Relaxed structures from a DFT study of SiHMe3 adsorbed on fluorinated rutile SnO2(110), with 4.7 terminal F and 4.7 bridging F per nm²

They can include metastable forms and reference structures, such as a clean host or a free molecule. Learned potentials proposed many of the starting structures, and made any amorphous part.

A slab (C3F24H10O84SiSn48), relaxed in r2SCAN+rVV10 with the first 78 atoms held:
170
Lattice="11.7086 0 0 4.0184 10.9974 0 0 0 35" pbc="T T F"
F 2.622 1.834 5.001
F 5.241 3.667 5.001
F 7.865 5.499 5.001
F 10.487 7.33 5.001
F 13.108 9.16 5.001
F 4.019 10.996 5
F 7.162 0.92 5.77
F 9.783 2.751 5.77
F 12.404 4.586 5.769
F 3.317 6.419 5.77
F 5.939 8.251 5.77
F 8.559 10.085 5.769
Sn 11.705 0.003 6.897
Sn 2.618 1.837 6.897
Sn 5.239 3.67 6.898
Sn 7.86 5.502 6.898
Sn 10.481 7.336 6.897
Sn 13.102 9.168 6.897
O 9.626 0.186 7.003
O 4.697 1.655 7.011
O 12.247 2.019 7.004
O 7.318 3.487 7.01
O 3.159 3.853 7.006
O 9.939 5.321 7.011
O 5.781 5.686 7.006
O 12.559 7.154 7.012
O 8.402 7.519 7.005
O 3.473 8.987 7.01
O 11.023 9.352 7.005
O 6.094 10.82 7.011
Sn 5.851 0.004 7.1
Sn 8.472 1.837 7.101
Sn 11.093 3.67 7.098
Sn 13.714 5.503 7.1
Sn 4.627 7.336 7.1
Sn 7.248 9.169 7.099
O 7.161 0.921 8.353
O 9.782 2.755 8.352
O 12.402 4.587 8.352
O 3.316 6.42 8.352
O 5.937 8.254 8.352
O 8.558 10.087 8.352
O 11.704 0.006 8.982
O 2.617 1.838 8.983
O 5.239 3.671 8.984
O 7.86 5.503 8.984
O 10.481 7.336 8.983
O 13.102 9.17 8.983
Sn 1.308 0.92 10.277
Sn 3.929 2.753 10.277
Sn 6.55 4.586 10.278
Sn 9.171 6.419 10.278
Sn 11.792 8.252 10.277
Sn 14.413 10.085 10.277
O 9.217 0.771 10.363
Sn 7.162 0.921 10.416
O 5.106 1.071 10.364
O 11.839 2.604 10.364
Sn 9.783 2.753 10.415
O 7.727 2.903 10.363
O 2.751 4.437 10.364
Sn 12.404 4.586 10.414
O 10.348 4.736 10.364
O 5.373 6.27 10.362
Sn 3.317 6.42 10.415
O 12.969 6.569 10.362
O 7.994 8.103 10.363
Sn 5.938 8.252 10.415
O 3.882 8.402 10.363
O 10.614 9.936 10.362
Sn 8.559 10.085 10.415
O 6.503 10.235 10.362
O 11.706 0.004 11.594
O 2.618 1.837 11.595
O 5.239 3.671 11.595
O 7.86 5.504 11.595
O 10.482 7.336 11.595
O 13.102 9.169 11.594
O 12.402 4.587 12.448
O 3.319 6.422 12.449
O 7.165 0.922 12.454
O 9.779 2.752 12.451
O 5.94 8.255 12.452
O 8.556 10.082 12.453
Sn 11.703 0.004 13.618
Sn 7.862 5.506 13.615
Sn 10.482 7.336 13.63
Sn 13.103 9.169 13.629
O 9.645 0.153 13.677
O 4.678 1.682 13.663
Sn 2.63 1.845 13.665
O 12.28 1.985 13.706
O 7.288 3.523 13.715
Sn 5.226 3.662 13.662
O 3.178 3.826 13.665
O 9.919 5.354 13.672
O 5.803 5.644 13.707
O 12.537 7.188 13.68
O 8.428 7.49 13.675
O 3.45 9.018 13.673
O 11.048 9.317 13.684
O 6.073 10.859 13.714
Sn 5.852 0.003 13.762
Sn 8.469 1.838 13.776
Sn 11.095 3.669 13.76
Sn 13.715 5.505 13.76
Sn 4.628 7.335 13.764
Sn 7.249 9.171 13.776
O 7.152 0.913 15.066
O 9.797 2.745 15.051
O 12.399 4.599 15.051
O 3.307 6.429 15.055
O 5.939 8.242 15.056
O 8.568 10.09 15.067
O 5.181 3.63 15.743
O 7.894 5.53 15.663
O 10.485 7.34 15.695
O 13.102 9.166 15.695
O 15.696 10.978 15.67
O 2.676 1.872 15.751
Sn 6.579 4.585 16.843
Sn 1.301 0.897 16.862
Sn 11.789 8.26 16.944
O 9.241 0.726 17.05
O 11.862 2.57 17.007
O 7.747 2.926 16.967
O 2.76 4.421 17.032
O 10.328 4.769 17.038
O 5.395 6.234 17.011
Sn 9.184 6.423 16.953
O 8.026 8.063 17.043
Sn 14.408 10.075 16.954
O 6.476 10.229 16.993
Sn 7.161 0.936 17.147
O 5.075 1.108 17.136
Sn 9.798 2.742 17.136
Sn 12.397 4.588 17.124
Sn 3.317 6.422 17.133
O 12.944 6.608 17.051
Sn 5.944 8.233 17.142
O 3.856 8.428 17.057
O 10.635 9.914 17.062
Sn 8.549 10.087 17.148
Sn 3.917 2.77 17.198
F 7.865 5.493 18.238
F 4.018 10.996 18.246
F 2.472 1.621 18.318
F 5.529 3.698 18.29
F 10.492 7.341 18.286
F 13.096 9.161 18.288
F 9.793 2.754 19.04
F 12.397 4.571 19.029
F 3.327 6.37 19.044
F 5.933 8.222 19.046
F 7.188 0.965 19.055
F 8.535 10.034 19.052
H 3.627 3.235 19.185
H 5.342 1.221 20.542
H 4.888 5.43 20.649
Si 3.844 3.186 20.748
H 3.675 0.711 20.823
H 6.116 4.155 20.83
C 4.423 1.461 21.081
H 1.401 2.904 21.062
C 5.118 4.478 21.128
H 1.877 4.595 21.216
C 2.173 3.572 21.444
H 4.635 1.371 22.152
H 5.128 4.643 22.21
H 2.222 3.455 22.531

A slab (C3F24H10O84SiSn48), relaxed in r2SCAN+rVV10 with the first 78 atoms held:
170
Lattice="11.7086 0 0 4.0184 10.9974 0 0 0 35" pbc="T T F"
F 2.622 1.834 5.001
F 5.241 3.667 5.001
F 7.865 5.499 5.001
F 10.487 7.33 5.001
F 13.108 9.16 5.001
F 4.019 10.996 5
F 7.162 0.92 5.77
F 9.783 2.751 5.77
F 12.404 4.586 5.769
F 3.317 6.419 5.77
F 5.939 8.251 5.77
F 8.559 10.085 5.769
Sn 11.705 0.003 6.897
Sn 2.618 1.837 6.897
Sn 5.239 3.67 6.898
Sn 7.86 5.502 6.898
Sn 10.481 7.336 6.897
Sn 13.102 9.168 6.897
O 9.626 0.186 7.003
O 4.697 1.655 7.011
O 12.247 2.019 7.004
O 7.318 3.487 7.01
O 3.159 3.853 7.006
O 9.939 5.321 7.011
O 5.781 5.686 7.006
O 12.559 7.154 7.012
O 8.402 7.519 7.005
O 3.473 8.987 7.01
O 11.023 9.352 7.005
O 6.094 10.82 7.011
Sn 5.851 0.004 7.1
Sn 8.472 1.837 7.101
Sn 11.093 3.67 7.098
Sn 13.714 5.503 7.1
Sn 4.627 7.336 7.1
Sn 7.248 9.169 7.099
O 7.161 0.921 8.353
O 9.782 2.755 8.352
O 12.402 4.587 8.352
O 3.316 6.42 8.352
O 5.937 8.254 8.352
O 8.558 10.087 8.352
O 11.704 0.006 8.982
O 2.617 1.838 8.983
O 5.239 3.671 8.984
O 7.86 5.503 8.984
O 10.481 7.336 8.983
O 13.102 9.17 8.983
Sn 1.308 0.92 10.277
Sn 3.929 2.753 10.277
Sn 6.55 4.586 10.278
Sn 9.171 6.419 10.278
Sn 11.792 8.252 10.277
Sn 14.413 10.085 10.277
O 9.217 0.771 10.363
Sn 7.162 0.921 10.416
O 5.106 1.071 10.364
O 11.839 2.604 10.364
Sn 9.783 2.753 10.415
O 7.727 2.903 10.363
O 2.751 4.437 10.364
Sn 12.404 4.586 10.414
O 10.348 4.736 10.364
O 5.373 6.27 10.362
Sn 3.317 6.42 10.415
O 12.969 6.569 10.362
O 7.994 8.103 10.363
Sn 5.938 8.252 10.415
O 3.882 8.402 10.363
O 10.614 9.936 10.362
Sn 8.559 10.085 10.415
O 6.503 10.235 10.362
O 11.706 0.004 11.594
O 2.618 1.837 11.595
O 5.239 3.671 11.595
O 7.86 5.504 11.595
O 10.482 7.336 11.595
O 13.102 9.169 11.594
O 3.314 6.418 12.449
O 5.939 8.253 12.448
O 7.159 0.919 12.454
O 9.785 2.757 12.453
O 12.402 4.585 12.452
O 8.563 10.087 12.451
Sn 2.621 1.838 13.618
Sn 5.238 3.671 13.63
Sn 7.86 5.503 13.63
Sn 10.48 7.333 13.615
O 9.646 0.16 13.663
O 4.678 1.688 13.678
O 12.269 1.98 13.715
O 7.294 3.522 13.684
O 3.184 3.821 13.674
O 9.914 5.349 13.675
O 5.805 5.651 13.68
O 12.54 7.195 13.708
O 8.423 7.485 13.672
O 3.456 9.014 13.664
Sn 13.116 9.178 13.662
O 11.054 9.317 13.715
O 6.061 10.854 13.707
Sn 15.712 10.994 13.664
Sn 5.854 0.004 13.776
Sn 8.472 1.839 13.762
Sn 11.093 3.668 13.775
Sn 13.714 5.504 13.764
Sn 4.627 7.334 13.76
Sn 7.247 9.17 13.761
O 7.171 0.929 15.066
O 9.774 2.749 15.067
O 12.403 4.597 15.056
O 3.325 6.411 15.055
O 5.943 8.24 15.051
O 8.545 10.095 15.051
O 2.646 1.862 15.67
O 5.24 3.673 15.695
O 7.857 5.499 15.695
O 10.448 7.309 15.662
O 13.16 9.21 15.743
O 15.666 10.968 15.751
Sn 11.763 8.254 16.842
Sn 1.314 0.945 16.862
Sn 6.553 4.579 16.944
O 11.866 2.611 16.993
Sn 3.934 2.764 16.955
O 10.316 4.776 17.043
Sn 9.158 6.417 16.953
O 12.947 6.606 17.011
O 8.014 8.07 17.038
O 3.873 8.419 17.032
O 10.595 9.913 16.967
O 6.481 10.269 17.007
O 9.249 0.734 17.137
Sn 7.162 0.906 17.148
O 5.083 1.116 17.051
Sn 9.793 2.753 17.148
O 7.707 2.925 17.062
O 2.777 4.411 17.058
Sn 12.398 4.606 17.142
O 5.397 6.231 17.05
Sn 3.316 6.418 17.133
Sn 5.944 8.251 17.124
Sn 8.544 10.098 17.137
Sn 14.424 10.069 17.198
F 2.615 1.844 18.246
F 10.477 7.346 18.238
F 0.144 0.222 18.318
F 5.246 3.679 18.289
F 7.85 5.499 18.287
F 12.812 9.142 18.289
F 12.409 4.617 19.046
F 3.306 6.471 19.044
F 5.945 8.265 19.03
F 8.549 10.084 19.041
F 7.134 0.877 19.056
F 9.806 2.808 19.052
H 14.713 9.61 19.182
H 8.982 0.622 20.541
H 13.464 7.412 20.643
Si 14.501 9.658 20.744
H 10.649 1.135 20.817
H 12.231 8.681 20.827
H 5.237 9.944 21.049
C 9.902 0.385 21.078
C 13.23 8.362 21.125
H 4.765 8.252 21.204
C 4.467 9.275 21.433
H 9.693 0.476 22.149
H 13.222 8.195 22.207
H 4.422 9.394 22.52

A slab (C3F24H10O84SiSn48), relaxed in r2SCAN+rVV10 with the first 78 atoms held:
170
Lattice="11.7086 0 0 4.0184 10.9974 0 0 0 35" pbc="T T F"
F 2.622 1.834 5.001
F 5.241 3.667 5.001
F 7.865 5.499 5.001
F 10.487 7.33 5.001
F 13.108 9.16 5.001
F 4.019 10.996 5
F 7.162 0.92 5.77
F 9.783 2.751 5.77
F 12.404 4.586 5.769
F 3.317 6.419 5.77
F 5.939 8.251 5.77
F 8.559 10.085 5.769
Sn 11.705 0.003 6.897
Sn 2.618 1.837 6.897
Sn 5.239 3.67 6.898
Sn 7.86 5.502 6.898
Sn 10.481 7.336 6.897
Sn 13.102 9.168 6.897
O 9.626 0.186 7.003
O 4.697 1.655 7.011
O 12.247 2.019 7.004
O 7.318 3.487 7.01
O 3.159 3.853 7.006
O 9.939 5.321 7.011
O 5.781 5.686 7.006
O 12.559 7.154 7.012
O 8.402 7.519 7.005
O 3.473 8.987 7.01
O 11.023 9.352 7.005
O 6.094 10.82 7.011
Sn 5.851 0.004 7.1
Sn 8.472 1.837 7.101
Sn 11.093 3.67 7.098
Sn 13.714 5.503 7.1
Sn 4.627 7.336 7.1
Sn 7.248 9.169 7.099
O 7.161 0.921 8.353
O 9.782 2.755 8.352
O 12.402 4.587 8.352
O 3.316 6.42 8.352
O 5.937 8.254 8.352
O 8.558 10.087 8.352
O 11.704 0.006 8.982
O 2.617 1.838 8.983
O 5.239 3.671 8.984
O 7.86 5.503 8.984
O 10.481 7.336 8.983
O 13.102 9.17 8.983
Sn 1.308 0.92 10.277
Sn 3.929 2.753 10.277
Sn 6.55 4.586 10.278
Sn 9.171 6.419 10.278
Sn 11.792 8.252 10.277
Sn 14.413 10.085 10.277
O 9.217 0.771 10.363
Sn 7.162 0.921 10.416
O 5.106 1.071 10.364
O 11.839 2.604 10.364
Sn 9.783 2.753 10.415
O 7.727 2.903 10.363
O 2.751 4.437 10.364
Sn 12.404 4.586 10.414
O 10.348 4.736 10.364
O 5.373 6.27 10.362
Sn 3.317 6.42 10.415
O 12.969 6.569 10.362
O 7.994 8.103 10.363
Sn 5.938 8.252 10.415
O 3.882 8.402 10.363
O 10.614 9.936 10.362
Sn 8.559 10.085 10.415
O 6.503 10.235 10.362
O 11.706 0.004 11.594
O 2.618 1.837 11.595
O 5.239 3.671 11.595
O 7.86 5.504 11.595
O 10.482 7.336 11.595
O 13.102 9.169 11.594
O 9.782 2.752 12.448
O 12.407 4.588 12.449
O 7.16 0.917 12.451
O 3.32 6.421 12.452
O 5.934 8.251 12.453
O 8.562 10.088 12.453
Sn 11.706 0.005 13.629
Sn 2.618 1.838 13.63
Sn 5.238 3.667 13.618
Sn 13.107 9.169 13.614
O 9.651 0.155 13.672
O 4.673 1.684 13.677
O 12.272 1.986 13.68
O 7.298 3.53 13.707
O 3.182 3.819 13.675
O 9.92 5.346 13.664
Sn 7.872 5.512 13.665
O 5.812 5.651 13.715
O 12.529 7.187 13.707
Sn 10.469 7.326 13.662
O 8.421 7.491 13.664
O 3.456 9.02 13.674
O 11.046 9.31 13.715
O 6.071 10.853 13.684
Sn 5.85 0.001 13.776
Sn 8.472 1.838 13.761
Sn 11.096 3.669 13.76
Sn 13.714 5.504 13.764
Sn 4.63 7.336 13.776
Sn 7.247 9.17 13.762
O 7.158 0.937 15.052
O 9.793 2.744 15.051
O 12.41 4.575 15.055
O 3.307 6.423 15.056
O 5.946 8.259 15.067
O 8.549 10.079 15.066
O 0.003 0.005 15.695
O 2.616 1.836 15.695
O 5.208 3.651 15.67
O 10.424 7.295 15.743
O 13.14 9.19 15.662
O 7.913 5.545 15.751
Sn 11.801 8.279 16.842
Sn 1.314 0.914 16.944
Sn 6.526 4.588 16.863
O 9.242 0.74 17.038
Sn 3.917 2.751 16.955
O 7.703 2.935 17.008
O 10.336 4.749 17.033
O 5.358 6.246 16.993
O 12.943 6.602 17.011
O 3.856 8.445 17.043
O 10.644 9.946 16.967
Sn 14.421 10.095 16.953
Sn 7.156 0.938 17.137
O 5.071 1.107 17.051
O 11.868 2.567 17.05
Sn 9.782 2.747 17.124
O 2.767 4.403 17.057
Sn 12.407 4.586 17.133
Sn 3.301 6.431 17.142
O 8.019 8.06 17.137
Sn 5.936 8.242 17.148
Sn 8.574 10.079 17.148
O 6.49 10.26 17.062
Sn 9.183 6.403 17.198
F 5.234 3.675 18.246
F 13.095 9.176 18.238
F 0.005 0.012 18.286
F 2.608 1.833 18.289
F 7.606 5.439 18.319
F 10.609 7.599 18.29
F 7.167 0.928 19.041
F 9.77 2.75 19.03
F 12.36 4.613 19.043
F 3.287 6.425 19.046
F 5.88 8.247 19.052
F 8.611 10.096 19.056
H 9.515 5.976 19.183
H 8.219 8.276 20.543
H 12.007 6.385 20.647
Si 9.541 6.189 20.746
H 7.162 6.889 20.82
H 11.243 7.981 20.832
H 8.428 3.993 21.046
C 11.196 6.933 21.129
C 8.124 7.33 21.08
H 10.178 3.853 21.207
C 9.32 4.485 21.433
H 11.355 6.882 22.21
H 8.113 7.558 22.151
H 9.221 4.569 22.52

A slab (C3F24H10O84SiSn48), relaxed in r2SCAN+rVV10 with the first 78 atoms held:
170
Lattice="11.7086 0 0 4.0184 10.9974 0 0 0 35" pbc="T T F"
F 2.622 1.834 5.001
F 5.241 3.667 5.001
F 7.865 5.499 5.001
F 10.487 7.33 5.001
F 13.108 9.16 5.001
F 4.019 10.996 5
F 7.162 0.92 5.77
F 9.783 2.751 5.77
F 12.404 4.586 5.769
F 3.317 6.419 5.77
F 5.939 8.251 5.77
F 8.559 10.085 5.769
Sn 11.705 0.003 6.897
Sn 2.618 1.837 6.897
Sn 5.239 3.67 6.898
Sn 7.86 5.502 6.898
Sn 10.481 7.336 6.897
Sn 13.102 9.168 6.897
O 9.626 0.186 7.003
O 4.697 1.655 7.011
O 12.247 2.019 7.004
O 7.318 3.487 7.01
O 3.159 3.853 7.006
O 9.939 5.321 7.011
O 5.781 5.686 7.006
O 12.559 7.154 7.012
O 8.402 7.519 7.005
O 3.473 8.987 7.01
O 11.023 9.352 7.005
O 6.094 10.82 7.011
Sn 5.851 0.004 7.1
Sn 8.472 1.837 7.101
Sn 11.093 3.67 7.098
Sn 13.714 5.503 7.1
Sn 4.627 7.336 7.1
Sn 7.248 9.169 7.099
O 7.161 0.921 8.353
O 9.782 2.755 8.352
O 12.402 4.587 8.352
O 3.316 6.42 8.352
O 5.937 8.254 8.352
O 8.558 10.087 8.352
O 11.704 0.006 8.982
O 2.617 1.838 8.983
O 5.239 3.671 8.984
O 7.86 5.503 8.984
O 10.481 7.336 8.983
O 13.102 9.17 8.983
Sn 1.308 0.92 10.277
Sn 3.929 2.753 10.277
Sn 6.55 4.586 10.278
Sn 9.171 6.419 10.278
Sn 11.792 8.252 10.277
Sn 14.413 10.085 10.277
O 9.217 0.771 10.363
Sn 7.162 0.921 10.416
O 5.106 1.071 10.364
O 11.839 2.604 10.364
Sn 9.783 2.753 10.415
O 7.727 2.903 10.363
O 2.751 4.437 10.364
Sn 12.404 4.586 10.414
O 10.348 4.736 10.364
O 5.373 6.27 10.362
Sn 3.317 6.42 10.415
O 12.969 6.569 10.362
O 7.994 8.103 10.363
Sn 5.938 8.252 10.415
O 3.882 8.402 10.363
O 10.614 9.936 10.362
Sn 8.559 10.085 10.415
O 6.503 10.235 10.362
O 11.706 0.004 11.594
O 2.618 1.837 11.595
O 5.239 3.671 11.595
O 7.86 5.504 11.595
O 10.482 7.336 11.595
O 13.102 9.169 11.594
O 7.162 0.922 12.454
O 9.782 2.754 12.454
O 12.404 4.587 12.454
O 3.316 6.421 12.454
O 5.936 8.253 12.454
O 8.558 10.087 12.454
Sn 11.705 0.005 13.631
Sn 2.618 1.838 13.632
Sn 5.238 3.671 13.631
Sn 7.86 5.504 13.632
Sn 10.481 7.337 13.634
Sn 13.102 9.169 13.632
O 9.65 0.154 13.686
O 4.673 1.688 13.687
O 12.271 1.988 13.685
O 7.294 3.521 13.689
O 3.183 3.82 13.686
O 9.916 5.354 13.687
O 5.804 5.653 13.686
O 12.537 7.187 13.687
O 8.425 7.487 13.684
O 3.45 9.021 13.688
O 11.046 9.319 13.683
O 6.071 10.853 13.687
Sn 5.851 0.005 13.77
Sn 8.472 1.838 13.773
Sn 11.093 3.671 13.771
Sn 13.714 5.504 13.771
Sn 4.627 7.336 13.772
Sn 7.248 9.169 13.769
O 7.161 0.919 15.067
O 9.784 2.753 15.067
O 12.405 4.586 15.067
O 3.317 6.418 15.067
O 5.94 8.252 15.067
O 8.559 10.085 15.065
O 11.707 0.01 15.695
O 2.616 1.84 15.697
O 5.234 3.671 15.695
O 7.857 5.508 15.695
O 10.478 7.341 15.698
O 13.099 9.173 15.694
Sn 1.307 0.924 16.949
Sn 3.926 2.756 16.949
Sn 6.546 4.586 16.944
Sn 14.415 10.088 16.942
O 9.24 0.741 17.048
O 5.08 1.104 17.048
O 7.701 2.934 17.041
O 10.322 4.768 17.041
O 5.393 6.239 17.049
Sn 9.168 6.419 16.952
O 12.948 6.605 17.041
Sn 11.794 8.255 16.953
O 3.862 8.437 17.04
O 6.481 10.27 17.048
O 11.862 2.575 17.054
O 2.772 4.406 17.054
O 8.016 8.073 17.053
O 10.636 9.905 17.053
Sn 8.557 10.088 17.147
Sn 7.162 0.922 17.152
Sn 9.781 2.756 17.153
Sn 12.401 4.591 17.153
Sn 3.315 6.422 17.153
Sn 5.936 8.253 17.152
F 11.707 0.005 18.278
F 2.619 1.837 18.282
F 5.237 3.669 18.279
F 7.851 5.489 18.273
F 10.489 7.323 18.269
F 13.121 9.173 18.272
F 7.15 0.916 19.053
F 9.773 2.765 19.052
F 12.385 4.614 19.053
F 3.309 6.434 19.052
F 5.944 8.264 19.052
F 8.561 10.084 19.052
H 8.366 7.633 20.006
H 10.966 9.409 19.991
H 9.386 6.228 20.47
H 11.907 7.948 20.451
C 8.798 7.073 20.841
C 11.339 8.806 20.825
H 7.967 6.671 21.423
H 12.022 9.434 21.398
H 8.503 10.256 21.584
Si 9.879 8.226 21.849
C 8.888 9.693 22.437
H 10.411 7.458 23.014
H 8.04 9.374 23.046
H 9.506 10.366 23.036

A slab (C3F24H10O84SiSn48), relaxed in r2SCAN+rVV10 with the first 78 atoms held:
170
Lattice="11.7086 0 0 4.0184 10.9974 0 0 0 35" pbc="T T F"
F 2.622 1.834 5.001
F 5.241 3.667 5.001
F 7.865 5.499 5.001
F 10.487 7.33 5.001
F 13.108 9.16 5.001
F 4.019 10.996 5
F 7.162 0.92 5.77
F 9.783 2.751 5.77
F 12.404 4.586 5.769
F 3.317 6.419 5.77
F 5.939 8.251 5.77
F 8.559 10.085 5.769
Sn 11.705 0.003 6.897
Sn 2.618 1.837 6.897
Sn 5.239 3.67 6.898
Sn 7.86 5.502 6.898
Sn 10.481 7.336 6.897
Sn 13.102 9.168 6.897
O 9.626 0.186 7.003
O 4.697 1.655 7.011
O 12.247 2.019 7.004
O 7.318 3.487 7.01
O 3.159 3.853 7.006
O 9.939 5.321 7.011
O 5.781 5.686 7.006
O 12.559 7.154 7.012
O 8.402 7.519 7.005
O 3.473 8.987 7.01
O 11.023 9.352 7.005
O 6.094 10.82 7.011
Sn 5.851 0.004 7.1
Sn 8.472 1.837 7.101
Sn 11.093 3.67 7.098
Sn 13.714 5.503 7.1
Sn 4.627 7.336 7.1
Sn 7.248 9.169 7.099
O 7.161 0.921 8.353
O 9.782 2.755 8.352
O 12.402 4.587 8.352
O 3.316 6.42 8.352
O 5.937 8.254 8.352
O 8.558 10.087 8.352
O 11.704 0.006 8.982
O 2.617 1.838 8.983
O 5.239 3.671 8.984
O 7.86 5.503 8.984
O 10.481 7.336 8.983
O 13.102 9.17 8.983
Sn 1.308 0.92 10.277
Sn 3.929 2.753 10.277
Sn 6.55 4.586 10.278
Sn 9.171 6.419 10.278
Sn 11.792 8.252 10.277
Sn 14.413 10.085 10.277
O 9.217 0.771 10.363
Sn 7.162 0.921 10.416
O 5.106 1.071 10.364
O 11.839 2.604 10.364
Sn 9.783 2.753 10.415
O 7.727 2.903 10.363
O 2.751 4.437 10.364
Sn 12.404 4.586 10.414
O 10.348 4.736 10.364
O 5.373 6.27 10.362
Sn 3.317 6.42 10.415
O 12.969 6.569 10.362
O 7.994 8.103 10.363
Sn 5.938 8.252 10.415
O 3.882 8.402 10.363
O 10.614 9.936 10.362
Sn 8.559 10.085 10.415
O 6.503 10.235 10.362
O 11.706 0.004 11.594
O 2.618 1.837 11.595
O 5.239 3.671 11.595
O 7.86 5.504 11.595
O 10.482 7.336 11.595
O 13.102 9.169 11.594
O 7.145 0.909 12.446
O 9.8 2.766 12.445
O 12.422 4.599 12.468
O 3.317 6.42 12.475
O 5.937 8.252 12.475
O 8.541 10.073 12.469
Sn 11.707 0.005 13.631
Sn 2.618 1.837 13.637
Sn 5.238 3.67 13.632
Sn 7.861 5.504 13.632
Sn 10.482 7.336 13.637
Sn 13.102 9.168 13.631
O 9.646 0.159 13.707
O 4.675 1.684 13.724
Sn 8.473 1.837 13.688
O 12.27 1.99 13.724
O 7.298 3.516 13.708
Sn 11.114 3.684 13.749
O 3.185 3.818 13.743
O 9.919 5.352 13.724
O 5.808 5.648 13.747
O 12.537 7.189 13.743
O 8.427 7.484 13.743
O 3.447 9.024 13.746
O 11.044 9.32 13.724
O 6.07 10.854 13.743
Sn 9.85 10.988 13.749
Sn 2.012 5.507 13.802
Sn 4.627 7.336 13.788
Sn 7.242 9.164 13.801
O 7.176 0.93 15.035
O 9.769 2.744 15.035
O 12.389 4.576 15.124
O 3.318 6.42 15.116
O 5.937 8.251 15.115
O 8.575 10.096 15.123
O 11.675 0.048 15.736
O 2.619 1.837 15.744
O 5.27 3.626 15.738
O 7.891 5.459 15.737
O 10.482 7.337 15.744
O 13.072 9.213 15.737
Sn 1.311 0.913 16.987
Sn 7.159 0.919 17.034
Sn 3.926 2.761 16.989
Sn 9.787 2.757 17.033
Sn 6.539 4.602 16.971
Sn 9.165 6.425 16.987
Sn 11.798 8.247 16.988
Sn 14.424 10.07 16.97
O 2.77 4.404 17.13
O 5.393 6.241 17.108
O 12.945 6.597 17.13
O 8.017 8.074 17.127
O 3.861 8.431 17.108
O 6.484 10.267 17.126
O 9.226 0.76 17.231
O 5.128 1.117 17.204
O 11.818 2.557 17.198
O 7.719 2.915 17.23
Sn 12.409 4.59 17.209
O 10.297 4.732 17.198
Sn 3.318 6.421 17.195
Sn 5.936 8.251 17.195
O 10.667 9.94 17.204
Sn 8.554 10.081 17.206
F 2.618 1.836 18.344
F 10.481 7.336 18.344
F 11.688 0.002 18.351
F 5.259 3.672 18.353
F 7.852 5.486 18.352
F 13.112 9.186 18.352
F 12.342 4.543 19.127
F 3.316 6.419 19.108
F 5.94 8.255 19.108
F 8.607 10.119 19.125
F 7.436 1.112 19.38
F 9.535 2.587 19.364
Si 8.492 1.847 20.395
H 7.072 3.814 20.581
H 13.88 10.84 20.559
C 9.434 0.555 21.268
H 5.34 0.691 21.303
C 7.598 3.163 21.283
H 10.374 10.236 21.315
H 10.255 1.001 21.834
H 8.296 3.777 21.856
C 9.706 10.855 21.91
H 8.794 0.006 21.959
H 6.865 2.738 21.97
H 8.845 10.256 22.195
H 6.193 0.217 22.807
